[r2SCAN] BaHf₃O₉Sr₂ (No. 123), Ta incorporated on the Hf sublattice (Ta_Hf) (site 1 of 2), substituted fraction x = 1/6: cell length a = 4.120 Å, lattice constant c = 12.38 Å, ⟨d⟩ from the doped site to its 6 NNs = 2.020 Å, per-atom volume change ΔV/V0 = -1.068 %
[PBEsol] AuIn₂ (No. 157): cell length a = 7.616 Å, lattice constant c = 3.927 Å
[r2SCAN] AgCu₃ (No. 12), Pd incorporated on the Cu sublattice (Pd_Cu) (next to 4 Ag and 8 Cu), dopant: Pd, 8.33%: cell length a = 8.689 Å, b = 2.691 Å, lattice constant c = 4.625 Å, ⟨d⟩ from the doped site to its 12 NNs = 2.667 Å, per-atom volume change ΔV/V0 = 1.940 %
[PBEsol] MgSnN₂ (magnesium tin nitride), slab model of the (100) surface, thickness ≈ 9 Å, indexed as {10-10} in the underlying hexagonal cell: cell length a = 5.477 Å, b = 6.885 Å, mean distance to the closest neighbouring atom = 2.010 Å, geometric thickness (center to center of the outermost atoms) = 6.942 Å
[r2SCAN] chalcopyrite AgAlSe2 (I-42d), Ga substituting for Ag, 1 in 8: cell length a = 6.085 Å, lattice constant c = 10.80 Å, ⟨d⟩ from the doped site to its 4 NNs = 2.837 Å, per-atom volume change ΔV/V0 = 1.701 %
[r2SCAN] Au₇InSb₂Sn₂ (No. 69), Ag incorporated on the Au sublattice (Ag_Au) (6-fold site), substituted fraction x = 1/14: cell length a = 5.831 Å, b = 5.838 Å, lattice constant c = 32.66 Å, ⟨d⟩ from the doped site to its 6 NNs = 2.861 Å, per-atom volume change ΔV/V0 = 0.340 %
[r2SCAN] β′-molybdenum trioxide (No. 14), Ru incorporated on the Mo sublattice (Ru_Mo) (site 2 of 2), substituted fraction x = 1/8: cell length a = 7.233 Å, b = 7.492 Å, lattice constant c = 10.75 Å, ⟨d⟩ from the doped site to its 4 NNs = 1.833 Å, per-atom volume change ΔV/V0 = -2.311 %
[PBEsol] Ga₅In₄Zn (No. 1), Tl incorporated on the Ga sublattice (Tl_Ga) (site 2 of 5), substituted fraction x = 1/15: cell length a = 5.740 Å, b = 6.632 Å, lattice constant c = 6.836 Å, ⟨d⟩ from the doped site to its 9 NNs = 3.135 Å, per-atom volume change ΔV/V0 = 2.099 %
[r2SCAN] Co₂Ir (No. 164) (remark: not the ground state): cell length a = 2.623 Å, lattice constant c = 24.65 Å
[r2SCAN] ordered In₀.₃₇₅Ga₀.₁₂₅Al₀.₅P (No. 156), Ge incorporated on the Al sublattice (Ge_Al) (site 2 of 4), substituted fraction x = 1/12: cell length a = 3.981 Å, lattice constant c = 26.16 Å, ⟨d⟩ from the doped site to its 4 NNs = 2.455 Å, per-atom volume change ΔV/V0 = 0.213 %
[HSE06] Ba₂Nb₂O₇ (No. 12): cell length a = 7.969 Å, b = 10.54 Å, lattice constant c = 5.474 Å, mass density = 4.224 g/cm3, mean distance to the closest neighbouring atom = 1.984 Å, lattice parameter β (conventional cell) = 101.8 degrees
[r2SCAN] C₂NbTi (No. 123): cell length a = 3.123 Å, lattice constant c = 4.408 Å
[PBEsol] LaYAgCu (F-43m): cell length a = 7.204 Å
[r2SCAN] Nb₇Ti (No. 139): cell length a = 4.670 Å, lattice constant c = 13.13 Å
[r2SCAN] O₅PbSr₄ (No. 79), Bi incorporated on the Pb sublattice (Bi_Pb), substituted fraction x = 1/4: cell length a = 8.111 Å, lattice constant c = 5.277 Å, ⟨dNN⟩ at the dopant site = 2.267 Å, per-atom volume change ΔV/V0 = 0.176 %
[r2SCAN] PtAg5 (P-6m2), Au substituting for Ag (site 2 of 3), 1 in 20: cell length a = 2.847 Å, lattice constant c = 14.37 Å, ⟨d⟩ from the doped site to its 12 NNs = 2.884 Å, per-atom volume change ΔV/V0 = 0.081 %
[r2SCAN] BeMgSe₂ (No. 122): cell length a = 5.641 Å, lattice constant c = 10.72 Å
[PBEsol] ordered PbSn₂S₁.₅Se₁.₅ (No. 10): cell length a = 7.207 Å, b = 4.168 Å, lattice constant c = 10.22 Å
[r2SCAN] L12 Rh₃Ti, Zr incorporated on the Ti sublattice (Zr_Ti), dopant: Zr, 25%: cell length a = 3.849 Å, ⟨d⟩ from the doped site to its 12 NNs = 2.762 Å, per-atom volume change ΔV/V0 = 2.285 %
[r2SCAN] RhZr₈ (No. 139): cell length a = 10.85 Å, lattice constant c = 3.304 Å, mass density = 7.111 g/cm3, mean distance to the closest neighbouring atom = 2.966 Å, average distance from Zr to its 14 nearest neighbors = 3.257 Å
[r2SCAN] Ti2Mo2CN3 (P3m1), Sn substituting for Ti (next to 3 C and 3 N), 1 in 8: cell length a = 2.912 Å, lattice constant c = 11.07 Å, ⟨d⟩ from the doped site to its 6 NNs = 2.228 Å, per-atom volume change ΔV/V0 = 1.736 %
[r2SCAN] Ca₂PdSrY (No. 10), Pt incorporated on the Pd sublattice (Pt_Pd), substituted fraction x = 1/6: cell length a = 5.479 Å, b = 5.777 Å, lattice constant c = 5.788 Å, ⟨d⟩ from the doped site to its 6 NNs = 2.821 Å, per-atom volume change ΔV/V0 = -0.161 %
[r2SCAN] CrFeLaP₂ (No. 119), Cu incorporated on the Fe sublattice (Cu_Fe), substituted fraction x = 1/5: cell length a = 3.780 Å, lattice constant c = 11.95 Å, ⟨d⟩ from the doped site to its 4 NNs = 2.343 Å, per-atom volume change ΔV/V0 = 0.882 %
[r2SCAN] N₄V₃W₃ (No. 99): cell length a = 2.897 Å, lattice constant c = 12.38 Å